First-principles data

* ordered ZnZr0.5Ti0.5O3 in C2/m, monoclinic, -2% (001) biaxial strain: DFT (PBE) computed direct band gap 2.445 eV
* ordered In0.5Ga0.5Se in P3m1, trigonal, +0.75% (0001) biaxial strain: GLLB-SC average electron effective mass 0.12 m₀